First-principles data

[HISS+SOC] CdHg2S3 (Cmc21), (100) surface, 6.2 Å film: electron affinity = 3.66 eV
[r2SCAN+SOC] SrRh2SiGe (Cmme), As substituting for Si, 1 in 6 (remark: doubtful: it includes the strain energy of another functional's geometry): substitution energy = 0.19 eV
[r²SCAN] monoclinic Pb6S5Te (P2/m), bismuth atom occupying a tellurium lattice site (Bi_Te), site fraction 1/4: computed widest gap near the Fermi level = 0.351 eV, computed gap between filled and empty levels = 0.000 eV
[r2SCAN+D3(BJ)] Ra2LuMoO6 (Fm-3m): formation energy = -3.05 eV/atom
[PBEsol] hP12-tungsten diboride (P6_3/mmc), cadmium atom occupying a tungsten lattice site (Cd_W), site fraction 1/16: density of states within about 0.4 eV of the Fermi level = 0.265 states/eV per atom
[SevenNet-0+D3(BJ) (machine-learned potential)] LaLu3O4Bi4S8 (I4mm): bulk modulus = 79 GPa
[HSE06] monoclinic V6C5 (C2/m), neutral carbon vacancy (Vac_C) (site 3 of 3), supercell of 33 atoms: density of states within about 0.4 eV of the Fermi level = 0.398 states/eV per atom
[r²SCAN] monoclinic Hf2Y2N3 (C2/m), (010) surface, thickness t = 6.7 Å: mean distance to the nearest neighbour = 2.149 Å, distance between the film's outermost nuclei = 5.226 Å, shortest distance between two atoms = 2.022 Å
[r²SCAN] MoPd9Ag2 (P4/mmm), neutral Pd vacancy (site 1 of 4), 24-atom cell: mean outward shift of the defect site's first shell of neighbours = -0.071 Å, largest shift of a host atom = 0.111 Å
[r²SCAN] Hf2VIn (P4/mmm), Sn substituting for V, 1 in 8: density of states within about 0.4 eV of the Fermi level = 0.594 states/eV per atom, spin polarisation near the Fermi level = -48.91 %, net spin moment of the cell = 9.675 μB, largest spin moment on one atom = 2.021 μB
[r²SCAN] monoclinic Al9MoNbTa (Cm), neutral aluminum vacancy (V_Al) (next to 8 Al, 3 Mo and 1 Ta), 36-atom simulation cell, with respect to the elemental phases: formation energy = 1.49 eV
[r²SCAN] monoclinic GaScY2C2O2 (P2/m): mean electron effective mass = 0.40 m_e
[SG4] orthorhombic AlCa2Si (Amm2), (010) surface, thickness t = 19.9 Å: work function = 3.31 eV
[HSE06] rhombohedral InSbTe2 (R-3m), (10-10) surface, thickness t = 6.4 Å: computed smallest direct gap = 0.431 eV
[HSE06] orthorhombic Ta3O7F (Cmmm): computed smallest direct gap = 4.452 eV
[PBEsol] CdPbHg2Zn2S6 (P1): formation energy = -0.40 eV/atom
[HSE06] La2Ir4GaAs3 (P-4m2), neutral Ir vacancy (site 3 of 3), 30-atom cell: density of states within about 0.4 eV of the Fermi level = 0.375 states/eV per atom
[PBEsol] monoclinic Co6CrMnSc4 (C2/m): mean distance from Mn to its 8 nearest neighbours = 2.590 Å, mean distance from Cr to its 8 nearest neighbours = 2.553 Å
[vdW-DF3-opt1] trigonal Mo2WTaP4 (P3m1), (11-20) surface, thickness t = 4.8 Å (remark: doubtful: it includes the strain energy of another functional's geometry): surface energy = 2.49 J/m2
[PET-OMAD-S (machine-learned potential)] hexagonal In3AuSr3Ge2 (P-62m) (remark: without LO-TO splitting): highest zone-center phonon frequency = 152 cm-1
[HSE06] tetragonal Al3Co2Ti (P4/mmm), (110) surface, thickness t = 6.0 Å: density of states within about 0.2 eV of the Fermi level = 0.503 states/eV per atom
[HSE06] ZrIr2Si (Cmcm), (001) surface, 13.8 Å film: work function = 4.36 eV
[PBEsol] tetragonal ordered Ta0.5Nb0.5Al (P4/mmm), tungsten atom occupying a tantalum lattice site (W_Ta), site fraction 1/8: density of states within about 0.4 eV of the Fermi level = 0.499 states/eV per atom
[r2SCAN+D3(BJ)-ATM] tetragonal Au3Pd12Sb (P4/mmm), neutral gold vacancy (V_Au) (site 1 of 2), 32-atom simulation cell, with respect to the elemental phases: formation energy = 1.80 eV